Calculated properties

r²SCAN+rVV10 run on antiperovskite Sr3BiN(110)/tetragonal PtS(101) stack finished: work of separation = 1.35 J/m^2, shortest film–substrate distance = 2.91 Å, interface dipole Δ = -3.27 eV
r²SCAN run on Sr3Pt on amorphous Al2O3 (remark: a learned potential made the glass) finished: metal work function after separation from the dielectric = 2.56 eV